- low-density amorphous InGaZnO₄ (4.75 g/cm³), O atom (neighbours Ga at 1.85 Å (which has 4 O), Zn at 1.90 Å (4 O), Zn at 1.94 Å (4 O); 2.35 Å from the defect) at interstitial H (charge 0; as H on metal; nearest metals Zn at 1.8 Å, Zn at 1.8 Å, In at 2.7 Å, Ga at 2.9 Å and In at 3.1 Å): r²SCAN (remark: a learned potential made the glass; the structure isn't a minimum in HSE06; this form is never the stable one in HSE06) contact hyperfine parameter for O-17 -48.7 MHz, smallest-magnitude principal component of the oxygen-17 hyperfine interaction -28.7 MHz, intermediate-magnitude principal value of the ¹⁷O hyperfine tensor -29.1 MHz, principal ¹⁷O hyperfine coupling constant of largest magnitude -88.4 MHz
- amorphous SiO2 with 4.1 OH per nm², carrying the product of O-H* + Ru(EtCp)(dmpd) → O-Ru(EtCp)* + Hdmpd, H2 adsorbed, 1.45 nm² cell: transition-state theory on rev-vdW-DF2//r2SCAN+rVV10 (remark: not checked against measurements; one patch of a glass that a learned potential made; the precursor's own reaction is doubtful; the slab has a lower form) Arrhenius E_des for intact molecular desorption at 250 °C 0.25 eV, log10 of the molecular desorption rate constant in s⁻¹ at 150 °C 12.3, log10 of the molecular desorption rate constant in s⁻¹ at 250 °C 12.9
- Rh(PF₃)* dissociation to Rh* + PF₃* over Al/Rh-terminated RhAl(110): optB88-vdW//rev-vdW-DF2 (remark: the same calculation in rev-vdW-DF2 missed its lab check) transition-state energy relative to the adsorbed reactant 1.04 eV
- one V atom on free-standing graphene with a divacancy whose 4 rim atoms are replaced by N and O in turn, at the transition state for passing through: r2SCAN+rVV10 normal distance to the central plane of the 2D layer 0.00 Å, Bader charge of V 1.36 e, Hirshfeld magnetic moment of V 2.73 Bohr magnetons, total magnetic moment 3 Bohr magnetons, shortest V-N distance 1.93 Å, shortest V-O distance 1.97 Å
- freestanding HfO₂ membrane with (1̄11) faces and 5 cation layers, derived from the monoclinic P21/c polymorph, at +1.5% biaxial strain, bare: r2SCAN on r2SCAN+rVV10 geometries (remark: not checked against measurements) surface energy γ (mean of both faces, relative to the equally strained crystal) 1.32 J/m², E − E_bulk(monoclinic P21/c, unstrained) 383.6 meV per cation, relative energy of the identically strained bulk counterpart (unstrained monoclinic P21/c bulk taken as zero) 13.1 meV per cation, unsigned vacuum potential jump ΔV_vac between opposite faces 0.00 eV
- gas-phase dissociative electron attachment e⁻ + InMe3(SMe2) → InMe3⁻ + Me2S: PBE0-D3(BJ)//ωB97X-D3(BJ) (remark: not checked against measurements) thermochemical threshold E_th(0 K) 0.33 eV
- the gas-phase dissociative ionization e⁻ + MoF(OH) → MoF + OH⁺ + 2 e⁻: r2SCAN-D4//ωB97X-D3(BJ) (remark: not checked against measurements) thermochemical threshold E_th(0 K) 17.10 eV
- interstitial H near the interface of Al2O3 on As-terminated In0.5Ga0.5As(001), 9.2 Å into the In0.5Ga0.5As from interface 1, the upper As-terminated (001) face of In0.5Ga0.5As against Al2O3, bonded to 1 As + 1 In at charge +1, bonded to 1 Ga at charge -1: HISS (remark: one site in one model; shallow levels aren't counted) lowest-energy charge state over the entire In₀.₅Ga₀.₅As bandgap 1 e
- elementary step AlH₂F* + * → AlH₂* + F* on Al₃Ta(110) with Al termination: optB88-vdW//rev-vdW-DF2 (remark: the same calculation in rev-vdW-DF2 missed its lab check; the top lies below the separated reactants or products) transition-state energy relative to the adsorbed reactant 0.63 eV, transition-state energy referenced to the vapour-phase reactant -1.37 eV
- Σ3 (112) symmetric tilt grain boundary about the [11̄0] axis in CsCl-type RuAl, with Mn substituting for Al, 1.15 solute atoms per nm²: LDA (remark: the functionals differ on the solute's moment) moment on the Mn solute atom 1.42 Bohr magnetons
- gaseous IrI3⁻, doublet, anion of: iridium triiodide: ωB97X-D3(BJ) (remark: a ground state's spin is unsure) ω_1 (harmonic, 6 modes in ascending order) 27 cm⁻¹, ω_2 (harmonic, 6 modes in ascending order) 52 cm⁻¹, ω_3 (harmonic, 6 modes in ascending order) 66 cm⁻¹, ω_4 (harmonic, 6 modes in ascending order) 166 cm⁻¹, ω_5 (harmonic, 6 modes in ascending order) 221 cm⁻¹, ω_6 (harmonic, 6 modes in ascending order) 231 cm⁻¹
- amorphous Ga-Zn oxide (Ga:Zn = 5:1), Zn atom (bonded to 3 O; to 4 O without the defect; 3.40 Å from the defect) at an O vacancy holding two H (charge 0; as two H on metals; the missing O was bonded to 3 Ga; nearest metals Ga at 1.6 Å, Ga at 2.0 Å, Ga at 2.1 Å, Ga at 3.5 Å and Ga at 3.5 Å): LAK on r2SCAN geometries (remark: such values missed their lab check; a learned potential made the glass) C_Q(⁶⁷Zn) 47.4 MHz
- polar orthorhombic (Pca21) ZrO₂ with La on 12.5% of the cation sites and compensating vacancies on 3.12% of the O sites, (001) film at +2% biaxial strain, one quasi-random Zr28La4O62 cell: GGA-PBEsol (remark: not checked against measurements; the polar phase is strongly distorted) ε_r^S (static, mean) 38.9, static dielectric constant normal to the film at fixed strain 50.6, mean electronic dielectric constant 5.35, low-frequency dielectric constant along [100], the long axis, at constant strain 26.1, static relative permittivity ε_r along the b axis at constant strain 39.9, static k value along the polar c axis at fixed strain 50.6
- elemental ruthenium (space group P6₃/mmc, no. 194), substitutional V on the Ru site at a prismatic ⟨a⟩ edge dislocation, Burgers vector 1/3⟨11-20⟩, line along [0001], glide plane (1-100), one defect per 8.5 Å of line: r2SCAN on PBEsol geometries (remark: this method missed its lab check in other metals) E_b to the dislocation, positive if attractive 0.54 eV
- the reaction SiHF3* → SiF3* + H* on Si/Ti-terminated Ti5Si3(0001): rev-vdW-DF2 (remark: not checked against measurements; the program warned about an electronic state) reaction energy for separately adsorbed reactants and products -1.03 eV
- reaction TiBr4* + SiH3* → TiBr3* + SiH3Br* on Si-terminated C49-TiSi2(021) (axes a < c < b): harmonic transition-state theory on RPBE//rev-vdW-DF2 (remark: the barrier may be too low, as DFT didn't follow the whole path; a lower minimum lies just before the saddle; DFT didn't follow the whole path) log10(k_f/s⁻¹) at 200 °C, per site at unit coverages 0.4, log10(k_f/s⁻¹) at 300 °C, per site at unit coverages 2.5, log10(k_f/s⁻¹) at 400 °C, per site at unit coverages 3.9
- Si(110), with one H on each top Si atom, etch step (*Si)(*SiH)2SiH + HF(g) + NH3(g) → (*Si)(*SiH)2SiF + H2(g) + NH3(g) (HF replacing H, with NH3 as the proton's relay), 1.25 nm² cell: r2SCAN+rVV10 (remark: this method missed its lab check on barriers) E_a (from the adsorbed state) 0.80 eV, transition-state energy relative to the separated reactants -0.09 eV, ΔE‡_rev (adsorbed products → TS) 1.17 eV
- 4H-carborundum, Nᵢ–P(Si), 4H polytype, charge 0, on the Si site with 4 C at 1.89 to 1.90 Å: r²SCAN atoms-in-molecules (AIM) charge of one carbon atom 1.9 Å from the defect's center -2.46 e, atoms-in-molecules (AIM) charge of one carbon atom 2.0 Å from the defect's center -1.61 e, average Bader charge of 2 C atoms 2.2 Å from the defect center -2.54 e, atoms-in-molecules (AIM) charge of one silicon atom 2.3 Å from the defect's center 2.73 e, average Bader charge of 2 Si atoms 2.9 Å from the defect center 2.76 e, average Bader charge of 3 Si atoms 3.1 Å from the defect center 2.72 e
- β-Si₃N₄(0001) surface with 6.0 OH groups and 6.0 NH groups per nm², etch step (*N)SiF3 + HF(g) → *NH + SiF4(g) (HF breaking the last Si-N back bond; once the site has reacted with 2 HF), 1.50 nm² cell: rev-vdW-DF2//r2SCAN+rVV10 (remark: r2SCAN+rVV10 missed its lab check on barriers; a higher saddle may lie on the way; the reference surface relaxed to a lower form; the surface is metastable, as it has a lower form) E_a (from the adsorbed state) 0.92 eV, transition-state energy relative to the separated reactants 0.30 eV, ΔE‡_rev (adsorbed products → TS) 1.24 eV
- InGaZnO₄ in the R3m structure with 6.25% F occupancy of the O positions (dopant density 3.1×10²¹ cm⁻³), crystal with Ga and Zn in separate layers, periodic array of neutral dopants, site beside 1 Ga and 3 Zn, at the undoped r2SCAN lattice, site symmetry 3m, no spin-orbit coupling: TASK on r2SCAN geometries (remark: the same calculation in HSE06 missed its lab check; another form is close in energy, and other methods may prefer it) computed electron-induced band gap change in the pristine host (jellium model, equal carrier density) -0.074 eV, optical gap widening in a charged cell of the undoped host with as many extra electrons and a uniform positive background 1.866 eV, optical mass of the pristine host at the same free-electron density with compensating jellium 0.649 mₑ, unscreened ω_p of the jellium-compensated pristine host at equal electron concentration 2.55 eV
- Ga₂O₃ (amorphous), O vacancy (charge +1; the missing O was bonded to 3 Ga; nearest metals Ga at 1.7 Å, Ga at 1.9 Å, Ga at 2.5 Å, Ga at 3.0 Å and Ga at 3.5 Å): r²SCAN (remark: not checked against measurements; a learned potential made the glass; this form is never the stable one in HSE06) rms EPR linewidth ΔB_rms (whole pattern, In, Ga and H hyperfine structure) 61.2 mT, residual In, Ga and H hyperfine-induced ESR width without the dominant nucleus (SD of the full spectrum about its centre) 25.8 mT, spin PR (fraction of the ~180-atom supercell) 0.043
- an extra H atom in amorphous Ta50N32O18, mean over cells, no tunneling: PBEsol + harmonic transition-state theory on rescaled r2SCAN geometries and vibrations (remark: not checked against measurements; for H in metallic glasses such barriers are mostly above the measured ones; a learned potential made the glass; may be off by several orders of magnitude) diffusion coefficient at 25 °C as log₁₀(D/(m²/s)) -25.3, diffusion coefficient at 100 °C as log₁₀(D/(m²/s)) -21.5, diffusion coefficient at 400 °C as log₁₀(D/(m²/s)) -14.7
- the gas-phase ion-pair formation e⁻ + BH2Et → BHEt⁺ + H⁻ + e⁻: ωB97M-V//ωB97X-D3(BJ) (remark: not checked against measurements) thermochemical threshold E_th(0 K) 10.43 eV
- gas-phase reaction HfCl4 + Si(OH)(OSiH3)3 → Hf(OSi(OSiH3)3)Cl3 + HCl, second reactant: a molecular model of a lone silanol; surface modeled: silica: transition-state theory with Eckart tunneling on ωB97M-V//ωB97X-D3(BJ) (remark: not checked against measurements; another of the model's groups binds in the highest saddle, which may lie too low; overstated, as the saddle lies below the reactants) log10 of the per-collision reaction probability at 100 °C in the high-pressure limit -4.2, log10 of the per-collision reaction probability at 200 °C in the high-pressure limit -4.9, log10 of the per-collision reaction probability at 300 °C in the high-pressure limit -5.3, log10 of the per-collision reaction probability at 400 °C in the high-pressure limit -5.6